Calculated properties

According to r2SCAN+rVV10, initially clean Al(111) after adsorption of 1.2 N atoms per nm² (lateral cell area of 0.83 nm²) (remark: a rebuilt layer, which a real surface needn't reach; from a provisional projection) has a mean ICOHP per N-Al bond, added N with 4 Al neighbors of -5.14 eV and a mean N-Al bond order (ICOBI) for added N bonded to 4 Al of 0.57.